Simulation summary

[rev-vdW-DF2] clean Ru(0001), band of the N-C stretch of CH3 bonded to N (mixed with the N-C stretch of CH2 bonded to N and Ru; one mode per cell) at the reacting site after the step NMe2* → MeN=CH2* + H* (earlier: NMe2 is adsorbed alone), computational cell 1.0 nm² in area (remark: such values missed their lab check in r2SCAN+rVV10; the product may have lower forms): harmonic frequency = 1083 1/cm
[r²SCAN] zinc-blende GaAs [F-43m], Mg on Ga's site next to Si on Ga's site, charge 0, Cs symmetry, local vibrational mode: the 4th highest of 6: harmonic vibrational frequency = 339 1/cm, harmonic mode frequency ω (defect Mg as ²⁶Mg instead of ²⁴Mg) = 329 1/cm
[PBEsol] bare Mo(110), band of the symmetric Mo-O stretch of O bonded to C and two Mo (2 modes per cell) at the reacting site after the step Ru(dmbd)(CO)3 → Ru(dmbd)(CO)2* + CO* (dmbd = 2,3-dimethylbutadiene), 1.1 nm² cell (remark: such values missed their lab check in r2SCAN+rVV10; the product may have lower forms): ω_harm (intensity-weighted mean) = 373 1/cm
[rev-vdW-DF2] hydroxylated (111) facet of bixbyite-structured In2O3 with 3.4 bridged OH groups/nm², band of the O-H stretch of hydrogen-bonded OH bonded to three In (one mode per cell) at the reacting site after the step O-H* + HfCl4 → O-HfCl3* + HCl, computational cell 1.8 nm² in area (remark: such values missed their lab check in r2SCAN+rVV10; noisy force constants; the product may have lower forms): harmonic frequency = 3395 1/cm